## Al3Si (Pm-3m), (311) surface, slab: large
r²SCAN results
r2SCAN-calculated fluorine adsorption energy ΔE_F: -1.911 eV

## Zr (Fm-3m, no. 225), (111) face, slab: large
r²SCAN results
r2SCAN-calculated fluorine adsorption energy ΔE_F: -3.092 eV

## Zr5BN4 (I4/m, no. 87)
r²SCAN results
remark: −2.32 eV on another face
r2SCAN-calculated fluorine adsorption energy ΔE_F: -2.048 eV

## ScZr2Si2 (P4/mbm, no. 127), (310) face
r²SCAN results
r2SCAN-calculated fluorine adsorption energy ΔE_F: -3.198 eV

## Dy2Fe14Al3 (R-3m, no. 166), (10-11) face
r²SCAN results
r2SCAN-calculated fluorine adsorption energy ΔE_F: -2.336 eV

## NdCu9Sn4 (I4/mcm, no. 140), (001) face
r²SCAN results
r2SCAN-calculated fluorine adsorption energy ΔE_F: -1.58 eV

## Zr2TiN (P6_3/mmc, no. 194), (0001) face, slab: large
r²SCAN results
r2SCAN-calculated fluorine adsorption energy ΔE_F: -3.131 eV

## TiCu2 (Cmcm, no. 63), (001) face
r²SCAN results
r2SCAN-calculated fluorine adsorption energy ΔE_F: -1.876 eV